[rev-vdW-DF2] hexagonal Zr₃Nb₂MoN₆ in P6̄m2, oxygen on the nitrogen site (site 2 of 3), 16.7% O: density of states N(E) averaged over approximately E_F ± 0.4 eV = 0.395 states/eV per atom
[rev-vdW-DF2] hexagonal Ta₂WMoS₈ in P6̄m2: elastic constant C33 = 58.21 GPa, elastic constant C44 = 11.71 GPa, Poisson's ratio ν_H in the Hill approximation = 0.252